## Mg3Pd2Zn3 [No. 63]
DFT (r2SCAN) results
interband ε2 (3 eV): 9.1
interband ε2 (5 eV): 3.5

## ZrRuSn [No. 189]
DFT (r2SCAN) results
interband ε2 (3 eV): 22
interband ε2 (5 eV): 11

## MoPd3Pt4 [No. 139]
DFT (r2SCAN) results
interband ε2 (0.5 eV): 145
interband ε2 (0.75 eV): 105
interband ε2 (1 eV): 80
interband ε2 (1.25 eV): 68
interband ε2 (1.5 eV): 52
interband ε2 (2 eV): 26

## MgIr2Si2 [No. 139]
DFT (r2SCAN) results
interband ε2 (0.5 eV): 30
interband ε2 (0.75 eV): 21
interband ε2 (1 eV): 25
interband ε2 (1.25 eV): 19
interband ε2 (1.5 eV): 13
interband ε2 (2 eV): 21

## CuAuBe4 [No. 216]
DFT (r2SCAN) results
interband ε2 (3 eV): 12
interband ε2 (5 eV): 9.4

## PdS2 [No. 58]
DFT (r2SCAN) results
interband ε2 (0.5 eV): 76
interband ε2 (0.75 eV): 29
interband ε2 (1 eV): 20
interband ε2 (1.25 eV): 10
interband ε2 (1.5 eV): 5.5
interband ε2 (2 eV): 5.5

## HfPt2Zn3 [P6/mmm]
DFT (r2SCAN) results
interband ε2 (3 eV): 9.9
interband ε2 (5 eV): 8.4

## NiAgSn6 [R-3]
DFT (r2SCAN) results
interband ε2 (0.5 eV): 130
interband ε2 (0.75 eV): 93
interband ε2 (1 eV): 86
interband ε2 (1.25 eV): 69
interband ε2 (1.5 eV): 52
interband ε2 (2 eV): 27

## AgCuHgSnS4 [No. 82]
DFT (r2SCAN) results
interband ε2 (3 eV): 3.8
interband ε2 (5 eV): 6.1

## HfZrAl2 [No. 123]
DFT (r2SCAN) results
interband ε2 (3 eV): 15
interband ε2 (5 eV): 9.9

## Hf4ZrN6 [No. 63]
DFT (r2SCAN) results
interband ε2 (3 eV): 2.6
interband ε2 (5 eV): 7.4

## Bi2Te [No. 141]
r²SCAN+rVV10 results
interband ε2 (3 eV): 14
interband ε2 (5 eV): 4.5